{"compound": "SnS2", "system": "neutral tin vacancy defect in a sheet, 36-atom cell, Sn-rich growth conditions", "method": "MACE-MPA-0 (machine-learned potential)", "defect formation energy [eV]": 3.59}
{"compound": "Bi2RuFeO6", "space_group": "R3", "system": "neutral Li interstitial, 30-atom cell, from the pure elements", "method": "PBE", "remark": "not the ground state", "defect formation energy [eV]": -0.59}
{"compound": "BiSb3Se4Te2", "system": "neutral Bi-on-Se antisite (site 2 of 4) in a sheet, 20-atom cell, from the pure elements", "method": "LDA", "remark": "doubtful: it includes the strain energy of another functional's geometry", "defect formation energy [eV]": 0.90}
{"compound": "GaTe", "system": "neutral gallium-on-tellurium antisite defect in a sheet, 36-atom cell, Ga-rich growth conditions", "method": "WC", "remark": "doubtful: it includes the strain energy of another functional's geometry", "defect formation energy [eV]": 1.56}
{"compound": "wurtzite GaP", "system": "neutral interstitial lithium atom, 36-atom cell, Ga-rich growth conditions", "method": "MACE-MPA-0 (machine-learned potential)", "defect formation energy [eV]": -0.03}
{"compound": "ordered W0.75Mo0.25STe", "space_group": "P3m1", "system": "neutral tellurium vacancy defect (site 3 of 4), 36-site supercell, all Δμ = 0 relative to the elemental phases", "method": "PBE", "remark": "doubtful: it includes the strain energy of another functional's geometry", "defect formation energy [eV]": 1.59}
{"compound": "NbTiB2", "space_group": "Amm2", "system": "neutral boron interstitial, 28-site supercell, all Δμ = 0 relative to the elemental phases", "method": "rev-vdW-DF2", "remark": "doubtful: it includes the strain energy of another functional's geometry", "defect formation energy [eV]": 2.06}
{"compound": "W4SSe7", "space_group": "P3m1", "system": "neutral Se interstitial, 36-atom cell, from the pure elements", "method": "PET-OMat-S (machine-learned potential)", "remark": "doubtful: it includes the strain energy of another functional's geometry", "defect formation energy [eV]": 3.38}
{"compound": "ordered Ga0.5Al0.5P", "space_group": "P-4m2", "system": "neutral phosphorus vacancy defect, 32-site supercell, all Δμ = 0 relative to the elemental phases", "method": "PBEsol", "defect formation energy [eV]": 3.78}
{"compound": "cubic HfBaS3", "system": "neutral hafnium vacancy defect, 40-site supercell, all Δμ = 0 relative to the elemental phases", "method": "PET-MAD-S 1.6 (machine-learned potential)", "defect formation energy [eV]": 9.38}
{"compound": "MoW2Ge2Si4", "space_group": "Imm2", "system": "neutral silicon vacancy defect (next to 4 Ge, 1 Mo, 1 Si and 4 W), 27-site supercell, all Δμ = 0 relative to the elemental phases", "method": "PBE", "defect formation energy [eV]": 2.07}
{"compound": "ordered MoS0.25Se1.75", "space_group": "P3m1", "system": "neutral molybdenum vacancy defect (site 4 of 4), 36-site supercell, all Δμ = 0 relative to the elemental phases", "method": "MACE-MPA-0+D3(BJ) (machine-learned potential)", "defect formation energy [eV]": 4.27}
{"compound": "ordered Sc0.8In0.2N", "space_group": "R-3m", "system": "neutral indium-on-scandium antisite defect (site 2 of 2), 30-site supercell, all Δμ = 0 relative to the elemental phases", "method": "SCAN", "remark": "doubtful: it includes the strain energy of another functional's geometry", "defect formation energy [eV]": 4.92}
{"compound": "GeSi2O6", "space_group": "C2", "system": "neutral oxygen vacancy defect (site 3 of 3), 36-site supercell, all Δμ = 0 relative to the elemental phases", "method": "SevenNet-0+D3(BJ) (machine-learned potential)", "defect formation energy [eV]": 4.55}
{"compound": "W2CSi", "space_group": "P6_3/mmc", "system": "neutral carbon interstitial, 32-site supercell, all Δμ = 0 relative to the elemental phases", "method": "PBE", "defect formation energy [eV]": 0.72}
{"compound": "fluorite-type SrCl2", "space_group": "Fm-3m", "system": "neutral strontium vacancy defect, 24-atom cell, Sr-rich growth conditions", "method": "MACE-MPA-0 (machine-learned potential)", "defect formation energy [eV]": 9.79}
{"compound": "CuAu-ordered In0.5Ga0.5Sb", "system": "neutral indium-on-gallium antisite defect, 32-site supercell, all Δμ = 0 relative to the elemental phases", "method": "PBE", "remark": "doubtful: it includes the strain energy of another functional's geometry", "defect formation energy [eV]": 0.37}
{"compound": "rhombohedral Ca3SiO5", "space_group": "R3m", "system": "neutral calcium vacancy defect (site 1 of 3), 27-site supercell, all Δμ = 0 relative to the elemental phases", "method": "PBEsol", "defect formation energy [eV]": 8.01}
{"compound": "B3 AlSb", "system": "neutral antimony vacancy defect, 32-atom cell, Sb-rich growth conditions", "method": "PET-OMat-S (machine-learned potential)", "defect formation energy [eV]": 3.33}
{"compound": "Ga2NP", "space_group": "P3m1", "system": "neutral gallium vacancy defect (site 4 of 6), 36-site supercell, all Δμ = 0 relative to the elemental phases", "method": "PBE", "defect formation energy [eV]": 2.49}
{"compound": "CoAl", "space_group": "C2/m", "system": "neutral Al vacancy, 36-atom cell, Al-rich", "method": "r2SCAN", "remark": "doubtful: it includes the strain energy of another functional's geometry", "defect formation energy [eV]": 2.69}
{"compound": "MgGaInO4", "space_group": "R3m", "system": "neutral gallium interstitial, 28-site supercell, all Δμ = 0 relative to the elemental phases", "method": "MACE-MPA-0 (machine-learned potential)", "defect formation energy [eV]": 4.05}
{"compound": "InGaN2", "space_group": "P-4m2", "system": "neutral In vacancy, 32-atom cell, from the pure elements", "method": "LDA", "remark": "doubtful: it includes the strain energy of another functional's geometry", "defect formation energy [eV]": 6.38}
{"compound": "CuPt-ordered Al0.5Ga0.5As", "system": "neutral gallium vacancy defect, 28-site supercell, all Δμ = 0 relative to the elemental phases", "method": "PBEsol", "remark": "doubtful: it includes the strain energy of another functional's geometry", "defect formation energy [eV]": 3.54}
{"compound": "ordered Cd0.5Zn0.5S", "space_group": "P3m1", "system": "neutral zinc vacancy defect, 36-site supercell, all Δμ = 0 relative to the elemental phases", "method": "r2SCAN", "remark": "doubtful", "defect formation energy [eV]": 4.46}
{"compound": "Ga2InAs3", "space_group": "Cm", "system": "neutral arsenic vacancy defect (next to 2 Ga and 2 In), 30-site supercell, all Δμ = 0 relative to the elemental phases", "method": "PBE", "defect formation energy [eV]": 2.37}
{"compound": "ordered Ge0.125Si0.875", "space_group": "R3", "system": "neutral silicon vacancy defect (site 3 of 3), 32-atom cell, Si-rich growth conditions", "method": "vdW-DF-C09", "remark": "doubtful: it includes the strain energy of another functional's geometry", "defect formation energy [eV]": 1.28}
{"compound": "In4CN3", "space_group": "Pm-3m", "system": "neutral carbon vacancy defect, 32-site supercell, all Δμ = 0 relative to the elemental phases", "method": "PBEsol", "defect formation energy [eV]": -2.93}
{"compound": "ordered Ge0.2Si0.8C", "space_group": "P3m1", "system": "neutral germanium-on-silicon antisite defect (site 4 of 4), 40-site supercell, all Δμ = 0 relative to the elemental phases", "method": "PBE", "remark": "doubtful: it includes the strain energy of another functional's geometry", "defect formation energy [eV]": 1.38}
{"compound": "orthorhombic CuLa2O4", "system": "neutral oxygen vacancy defect (5-fold site), 28-site supercell, all Δμ = 0 relative to the elemental phases", "method": "SevenNet-l3i5 (machine-learned potential)", "defect formation energy [eV]": 3.95}
{"compound": "D022 ZrAl3", "space_group": "I4/mmm", "system": "neutral Al vacancy (site 2 of 2), 36-atom cell, Al-rich", "method": "r2SCAN+rVV10", "remark": "doubtful: it includes the strain energy of another functional's geometry", "defect formation energy [eV]": 2.64}
{"compound": "ordered In0.75Al0.25As", "space_group": "R3m", "system": "neutral arsenic interstitial, 32-site supercell, all Δμ = 0 relative to the elemental phases", "method": "MACE-MPA-0 (machine-learned potential)", "defect formation energy [eV]": 1.81}